Calculations on GB diffusion of Mg in the Σ5 (210)[001] symmetric tilt GB of fcc Cu with DFT-PBEsol (remark: the same calculation in r2SCAN missed its lab check; may depend on the cell's width) yield a migration energy of the Mg interstitial or interstitialcy along [12̄0] of 1.51 eV.